First-principles data

copper(I) telluride (Cu$_{2}$Te) [C2/m, No. 12] by r2SCAN, from the Fermi surface -> average plasma frequency 3.17 eV
Sc$_{13}$Os$_{3}$Te$_{8}$ [P-4n2, No. 118] by r2SCAN+rVV10, from the Fermi surface -> average plasma frequency 1.11 eV
CoAl$_{3}$ [P6$_{3}$/mmc, No. 194] by r2SCAN, from the Fermi surface -> average plasma frequency 3.70 eV
Sc$_{3}$CCl$_{3}$ [I4$_{1}$32, No. 214] by r2SCAN, from the Fermi surface -> average plasma frequency 1.80 eV